DFT results

Calculations on InGaSSe (R3m) (-1% biaxial strain in the (0001) plane) with vdW-DF-cx yield a strain energy per atom of 1.369 meV per atom and an average of the two in-plane principal stresses (tension taken as positive) of -0.958 GPa.